NMe3 adsorbed on amorphous SiO2 with 4.1 OH per nm² (molecular adsorption, coverage 0.69 nm⁻²) was studied in r²SCAN+rVV10 (remark: this method missed its lab check; one small patch, and a learned potential made the glass; the surface is metastable, as it has a lower form; at best metastable, as a reacted form is lower in r2SCAN+rVV10), where its adsorption energy, negative when adsorption is favourable equals -0.96 eV.

An In atom (bonded to 4 O; 3.58 Å from the defect) at an O vacancy holding one H (charge +1; as H on metal; the missing O was bonded to 1 In, 1 Ga and 2 Zn; nearest metals Zn at 2.1 Å, Ga at 2.1 Å, In at 2.1 Å, Zn at 2.3 Å and Zn at 3.3 Å) in amorphous InGaZnO4 (a-InGaZnO4) was studied in HSE06 on r²SCAN geometries (remark: such values missed their lab check, which had only other elements; a learned potential made the glass), where its ¹¹⁵In quadrupolar coupling constant C_Q equals -300 MHz.